In the lab, NaBi (P4/mmm) shows a formation enthalpy of -15.6 kcal/mol, or -0.338 eV/atom (298 K). r2SCAN+rVV10 predicts that CuAu-type NaBi (remark: doubtful: it includes the strain energy of another functional's geometry) has a ΔHf of -0.4 eV/atom.
WC gives Hg4ZnCdTe6 [C2] (remark: doubtful: it includes the strain energy of another functional's geometry) a ΔHf of -0.1 eV/atom.
optB88-vdW gives W4Mo [C2/m] (remark: doubtful: it includes the strain energy of another functional's geometry) a ΔHf of 0.0 eV/atom.
PBEsol gives PdNi3Si4 [Pm] a ΔHf of -0.6 eV/atom.